thermally driven Ru ALD on the Ru(10$\bar{1}$1) substrate from the acetylacetonate precursor Ru(acac)2(CO)$_{2}$ with subsequent O$_{3}$ and final H$_{2}$ doses, doses: 10 Pa for 2 s then 100 Pa for 10 s then 100 Pa for 10 s, with 5 s purges, acac: acetylacetonate by a mean-field microkinetic model on RPBE//rev-vdW-DF2 (worse than guessing on published processes) (remark: this model missed its lab check; the precursor already loosens a ligand as it lands; the model has no sink for the precursor's carbon, so any that stays limits growth; saturation is unsure, as dense layers rebuild the surface; no growth of Ru; that may be false, as this functional puts deposition too far uphill) → net growth per cycle of ruthenium at a deposition temperature of 100 °C 0.040 atoms/nm², net growth per cycle of ruthenium at a deposition temperature of 200 °C 0.094 atoms/nm²